| formula | system | theory | remark | result |
|---|---|---|---|---|
| α-cristobalite SiO2(101) with a single-silanol surface concentration of 4.9 × 10¹⁴ cm⁻² | reaction O-SiHCl2* + NH3 → O-SiCl2(NH2)* + H2 (co-reactant's ligand exchange; following O-H* + SiHCl3 → O-SiHCl2* + HCl; the grafted Si is bonded to one O of the surface), periodic cell with a 1.63 nm² cross section | transition-state theory on r2SCAN+rVV10 | this method missed its lab check on barriers | log_10 r for barrier crossing from the gas phase (r in s⁻¹ per unoccupied site, p = 1 Torr, T = 100 °C) -7.8; log_10 r for barrier crossing from the gas phase (r in s⁻¹ per unoccupied site, p = 1 Torr, T = 200 °C) -6.0; log_10 r for barrier crossing from the gas phase (r in s⁻¹ per unoccupied site, p = 1 Torr, T = 300 °C) -4.8; log_10 r for barrier crossing from the gas phase (r in s⁻¹ per unoccupied site, p = 1 Torr, T = 400 °C) -3.9; log10 of the rate constant (s⁻¹) for reaction from the adsorbed state at 100 °C -5.2; log10 of the rate constant (s⁻¹) for reaction from the adsorbed state at 200 °C -1.6 |
| (2×1) Ge(100) with one bromine atom chemisorbed on each atom of the surface dimers | etch step (*Ge)2(*GeBr)GeBr + MeOH(g) → (*Ge)2(*GeBr)Ge(OCH3) + HBr(g) (MeOH replacing Br), periodic slab with a lateral area of 1.28 nm² | transition-state theory on RPBE//r2SCAN+rVV10 | r2SCAN+rVV10 missed its lab check on barriers; the saddle may be that of another motion | common logarithm of the rate in s⁻¹ per empty site for crossing the barrier from the gas at 1 Torr and 25 °C -25.4; common logarithm of the rate in s⁻¹ per empty site for crossing the barrier from the gas at 1 Torr and 250 °C -14.2; common logarithm of the rate in s⁻¹ per empty site for crossing the barrier from the gas at 1 Torr and 600 °C -8.0 |